Computed values

isolated He atom on free-standing pristine single-layer 1H-TaS2 | rev-vdW-DF2 | zero-point energy correction at the permeation transition state relative to the free gas 0.087 eV
one H2 molecule on free-standing monolayer 1H-MoS2 with two S vacancies, one in each face and as close as they can be | r2SCAN+rVV10 (remark: the gas bonds to the opening on its way, and may stay there; the molecule splits and forms again on the way; the molecule can also react with the sheet) | zero-point energy correction at the permeation transition state relative to the free gas 0.110 eV
one H2 molecule on free-standing graphene with a 21.8° tilt boundary of pentagons and heptagons | r2SCAN+rVV10 | zero-point energy correction at the permeation transition state relative to the free gas 0.443 eV
one Ar atom on free-standing graphene with a ten-atom hole (two fused rings) whose 8 rim atoms each carry one H | r2SCAN+rVV10 | zero-point energy correction at the permeation transition state relative to the free gas 0.016 eV
single Cl2 molecule on a pristine freestanding hexagonal SiO2 bilayer | r2SCAN+rVV10 | zero-point energy correction at the permeation transition state relative to the free gas 0.053 eV
one Ne atom on free-standing monolayer 1H-MoS2 with O in place of one S of the upper face | r2SCAN+rVV10 (remark: bonds of the sheet break open; new bonds form within the sheet) | zero-point energy correction at the permeation transition state relative to the free gas 0.039 eV
one He atom on free-standing monolayer 1H-MoS2 with one Mo vacancy | r2SCAN+rVV10 | zero-point energy correction at the permeation transition state relative to the free gas 0.074 eV
one Ne atom on free-standing monolayer 1T-HfS2 with one S vacancy in the upper face | r2SCAN+rVV10 | zero-point energy correction at the permeation transition state relative to the free gas 0.048 eV
isolated Ar atom on free-standing pristine single-layer 1H-MoSe2 | r2SCAN+rVV10 | zero-point energy correction at the permeation transition state relative to the free gas 0.053 eV
one CO2 molecule on free-standing monolayer h-BN with a ten-atom hole (two fused rings) whose 8 rim atoms each carry one H, the relaxed defect's two sides differ, and one is called the upper | r2SCAN+rVV10 | zero-point energy correction at the permeation transition state relative to the free gas 0.016 eV
one He atom on free-standing monolayer h-BN with a triangular nine-atom hole (six B and three N) whose 9 rim atoms each carry one H | r2SCAN+rVV10 | zero-point energy correction at the permeation transition state relative to the free gas 0.014 eV
isolated xenon atom on freestanding graphene with a one-ring, six-atom nanopore whose 6 rim carbons are replaced by oxygen | r2SCAN+rVV10 | zero-point energy correction at the permeation transition state relative to the free gas 0.017 eV
one Kr atom on free-standing monolayer h-BN with a triangular nine-atom hole (six B and three N) whose 9 rim atoms each carry one H | r2SCAN+rVV10 | zero-point energy correction at the permeation transition state relative to the free gas 0.011 eV